Calculated properties

V_O defect in the interface region of a-Al₂O₃ on a-SiO₂, 0.9 Å into the amorphous SiO2 from interface 1, total charge 0, reaction: Si-Si + a free H atom → Si• + H-Si, or a bridge of H by DFT-HSE06 (remark: one path at one site in one model; the reactants have a lower arrangement; not checked against measurements) -> E_a,fwd 0.10 eV, energy of the final state relative to the initial state -0.26 eV
loss of H⁺ from [Ce(C₂O₄)(H₂O)₆]²⁺ to form [Ce(C₂O₄)(OH)(H₂O)₅]⁺ in aqueous solution, ligand, in any protonation state: oxalate by ωB97M-V/SMD//B3LYP-D4 with 12 explicit outer waters (remark: this method missed its lab check; the method's mean absolute error on like measurements is 1.6 log units) -> pKa (25 °C) 5.7, standard reaction free energy ΔG° at 25 °C 32.6 kJ/mol
α-cristobalite SiO2(101) with 4.9 single silanols per nm², reaction O-H* + Si2Cl6 + NMe3 → O-Si(SiCl3)Cl2* + NMe3·HCl (first ligand exchange; SiCl3 = trichlorosilyl), 1.63 nm² cell by r2SCAN+rVV10 (remark: not checked against measurements) -> E_coads of both molecules prior to reaction, negative for binding -1.52 eV, ΔE from infinitely separated reactants to infinitely separated products for the best of the sites tested -1.46 eV
Th grain-boundary diffusion in fcc Ir along the Σ5 (310)[001] symmetric tilt boundary by DFT-PBEsol (remark: the same calculation in r2SCAN missed its lab check) -> total activation energy for diffusion along [001] 4.27 eV, total activation energy for diffusion along [13̄0] 4.16 eV, minimum activation energy over directions, referenced to bulk diffusion 0.78 eV, ΔQ + E_seg for the direction of lowest activation energy, with ΔQ = Q_gb − Q_bulk -3.12 eV